formula, system, functional, shortest Sn-Sn internuclear distance in the cluster [Å], shortest distance to a surface Ru atom [Å], total Bader charge of the cluster [e], Hirshfeld net spin population N↑ − N↓ of the cluster [μ_B], cluster/support interaction energy with the isolated cluster kept at its adsorbed geometry (positive for attraction) [eV]
RuAl(110)-supported Sn_3 cluster (bare support), energetically preferred flat adsorption geometry, PBEsol, 3.15, 2.59, 0.79, 0.0, 9.59